{"formula": "CaCdAsH", "sg": "P6_3mc, #186", "case": "uniaxially strained by +1.5% along [11-20]", "xc": "HSE", "calculated minimum direct energy gap [eV]": 1.822, "strain energy [meV atom⁻¹]": 1.149, "tension-positive uniaxial stress [GPa]": 1.225}
{"formula": "Cs2ZnO2", "sg": "I4/mmm", "xc": "HSE", "calculated minimum direct energy gap [eV]": 3.485}
{"formula": "RbHS", "sg": "P2_1/m, #11", "case": "with the lattice vectors of KHS", "xc": "vdW-DF3-opt1", "calculated minimum direct energy gap [eV]": 3.265}
{"formula": "RbLiSnCl6", "sg": "P312, #149", "case": "+1.6% isotropic strain within the (0001) plane", "xc": "GGA-PBEsol", "calculated minimum direct energy gap [eV]": 3.018}
{"formula": "InScO3", "sg": "R3c", "xc": "GW (G0W0 from r2SCAN)", "calculated minimum direct energy gap [eV]": 4.498}
{"formula": "ordered Zn0.5Hg0.5O", "sg": "C2/c, #15", "case": "-3% isotropic strain within the (001) plane", "xc": "r²SCAN", "calculated minimum direct energy gap [eV]": 1.218}
{"formula": "CdZnSeTe", "sg": "R3m", "case": "on the lattice of HgZnSeTe", "xc": "HSE", "calculated minimum direct energy gap [eV]": 0.850}
{"formula": "Sc2ZnSnO6", "sg": "R3, #146", "case": "uniaxially strained by -1% along [0001]", "xc": "GW (G0W0 from r2SCAN)", "calculated minimum direct energy gap [eV]": 5.142}